Calculations on a neutral Cu-on-Fe antisite in Cu2FeSiSe4 (space group Fmm2) (32-atom cell, from the pure elements) with DFT-PBEsol yield an E_f of -0.51 eV.
With PET-MAD-S 1.6 (machine-learned potential), we obtain for a neutral Ir vacancy (6-fold site) in Y3Ir7B2 (space group C2/m) (36-atom cell, from the pure elements) an E_f of 2.84 eV.
Calculations on V_Sr (q = 0) (6-fold site) in Sr4Te3 (space group R-3m) (28-atom host supercell, Sr-rich regime) with DFT-PBEsol yield an E_f of 2.98 eV.
With DFT-PBEsol, we obtain for Hf_Te (q = 0) in Hf6PtTe2 (space group P31m) (27-atom simulation cell, with respect to the elemental phases) an E_f of 2.35 eV.
Calculations on a neutral La interstitial in BaLaBi (space group I4/mmm) (30-atom cell, from the pure elements) with DFT-r2SCAN yield an E_f of 1.98 eV.
Calculations on At_i (q = 0) in AtO6RhSr (space group P312) (27-atom simulation cell, with respect to the elemental phases) with PET-MAD-S 1.6+D3(BJ) (machine-learned potential) yield an E_f of 3.58 eV.
With DFT-PBEsol, we obtain for a neutral Pd interstitial in UPdSb2 (space group P4/nmm) (32-atom cell, from the pure elements) an E_f of 0.63 eV.
With r2SCAN+D3(BJ)-ATM, we obtain for a neutral P vacancy (next to 2 Al and 2 In) in In2Al2N3P (space group Pm) (32-atom cell, from the pure elements) an E_f of 1.07 eV.